| crystal | space group | case | functional | remark | result |
|---|---|---|---|---|---|
| 2H-MoS2 | P63/mmc | Se on S's site next to interstitial H, 2H polytype, at the measured lattice, charge -1, Cs symmetry | HSE06 | - | length of the defect's H-S bond 1.418 angstrom |
| bixbyite In2O3 | Ia-3, no. 206 | substitutional technetium impurity at the indium site, charge +1, spin 3/2, on the In site with 6 O at a mean 2.18 Å, about S6 symmetry, nucleus: O with 4 In at 2.15 to 2.20 Å, 4.51 Å from the atom with the most spin, mean of 6 alike | PBEsol on HSE06 geometries | - | isotropic ¹⁷O HFCC -0.62 MHz; ¹⁷O dipolar hyperfine coupling T (A∥ = a_iso + 2T) -0.15 MHz; ¹⁷O quadrupolar coupling constant C_Q 1.08 MHz; ∫(ρ↑ − ρ↓) dV over the atom's Voronoi cell 0.003 electrons |
| wurtzite Al0.67Sc0.33N(0001) capacitor with short-circuited Pt(111) electrodes | - | 8 cation planes thick, ordered alloy with zigzag chains of the rarer cation, fcc Pt strained to fit the film, abrupt single-domain model, with Al in place of the metal of the electrode's first plane at its top interface, polarized away from the top interface | r²SCAN+rVV10 | not checked against measurements | average out-of-plane polar cation–anion displacement in the bulk 0.50 angstrom |
| hfac⁻ formation by DEA to gaseous Ni(OH)(1,1,1,5,5,5-hexafluoropentane-2,4-dionato), with Ni(OH) as the neutral co-fragment | - | hfac: hexafluoroacetylacetonato | PBE0-D3(BJ)//ωB97X-D3(BJ) | not checked against measurements | 0 K thermochemical threshold energy 0.42 eV |